With HSE06 hybrid DFT, we obtain for Pd on Ti's site in rutile TiO2 [P42/mnm] (charge -2, spin 1, about D2h symmetry, nucleus: Ti with 6 O at 1.86 to 2.01 Å, 2.93 Å from the atom with the most spin, mean of 2 alike) (remark: hardly checked against measurements for such a metal; much of the isotropic part may be the PAW potential's error; the orbital term is left out, and may be large) an isotropic ⁴⁷Ti hyperfine coupling a of 0.51 MHz.